First-principles data

(1̄11) facet of monoclinic HfO₂ hydroxylated to 2.3 terminal and 2.3 bridging OH sites per nm², band of the C-H stretch of CH2 bonded to C and Ga (the lower in wavenumber of 2 such; one mode per cell) at the reacting site after the step O-H* + GaEt3 → O-GaEt2* + C2H6, cell covering 1.3 square nanometres by PBEsol (remark: such values missed their lab check in r2SCAN+rVV10; the product may have lower forms) => wave number (harmonic) 2876 cm⁻¹